dissociation of adsorbed CH3CHC into CH2CHC* and H* on Si-terminated C54 TiSi2(111) / optB88-vdW//rev-vdW-DF2 (remark: not checked against measurements) / energy of reaction with all species adsorbed separately: 0.33 eV
Co(CH2CHCH2)(CO)2(a) → Co(CO)2(a) + CH2CHCH2(a), CoAl(110), Al/Co termination / rev-vdW-DF2 (remark: this method puts whole depositions too far uphill) / energy of reaction with all species adsorbed separately: -0.14 eV
amorphous Ta2O5 surface bearing 4.7 OH groups per nm², reaction O-H* + Ru(EtCp)2 → O-Ru(EtCp)* + EtCpH (Ru(EtCp)2 = bis(ethylcyclopentadienyl)ruthenium) at a full inhibitor layer of acetic acid (bound by AcOH + OH* → C2H3O2* + H2O; 3.9 per nm²), less one molecule per cell,, 1.27 nm² surface unit cell / ωB97M-V//r2SCAN+rVV10 (remark: not checked against measurements; one patch of a glass that a learned potential made; other bonds change too; the slab has a lower form) / reaction energy to the adsorbed products, relative to the separated reactants: 0.20 eV / reaction energy from the separated reactants to the separated products: 1.42 eV
amorphous HfO2 surface bearing 6.7 OH groups per nm², reaction [C2H5O]* + HfCp(NMe2)3 → NMe2* + [C2H5O]Hf(C5H5)(NMe2)2 (HfCp(NMe2)3 = (cyclopentadienyl)tris(dimethylamido)hafnium) at a full inhibitor layer of ethanol (bound by EtOH + OH* → C2H5O* + H2O; 5.9 per nm²), less one molecule per cell,, 1.19 nm² surface unit cell / optB88-vdW//r2SCAN+rVV10 (remark: not checked against measurements; one patch of a glass that a learned potential made; other bonds change too; the separated products may be too high) / reaction energy from the separated reactants to the separated products: 0.15 eV
cyclo[CH2CH2CH2CH2CH]* + * → cyclo[CH2CH2CH2CHCH]* + H* on Ti5Si3(0001) (Si/Ti-terminated) / optB88-vdW//rev-vdW-DF2 (remark: not checked against measurements; the program warned about an electronic state) / energy of reaction with all species adsorbed separately: -0.69 eV
bare AlN(10-10), etch step HF(g) → F (on 1 Al) + H (on 1 N) (HF splitting its H-F bond, starting over Al and N), 0.93 nm² cell / r2SCAN+rVV10 (remark: not checked against measurements) / product energy minus the sum of the isolated reactant energies: -3.71 eV
TiN (100), bare, reaction [C2H5O]* + MoO2Cl2 → Cl* + [C2H5O]MoO2Cl at a full inhibitor layer of ethanol (bound by EtOH → C2H5O* + ½ H2; 6.7 per nm²), less one molecule per cell,, 1.78 nm² surface unit cell / optB88-vdW//r2SCAN+rVV10 (remark: not checked against measurements; its electronic state is in doubt) / reaction energy from the separated reactants to the separated products: 0.20 eV
Al(CH3CH(CH2)CH3)* → Al* + CH3CH(CH2)CH3* on Al/Ir-terminated IrAl(110) / optB88-vdW//rev-vdW-DF2 (remark: this method puts whole depositions too far uphill) / energy of reaction with all species adsorbed separately: 0.77 eV